Computed values

[r²SCAN] interstitial H at the (211) twin boundary in θ-CuAl2, most stable site, one solute atom per 0.74 nm²: d_min(H-Al) at the H solute = 1.78 Å, H solute charge from Bader analysis = -1.01 e, Voronoi volume V_V of solute H = 12.0 Å^3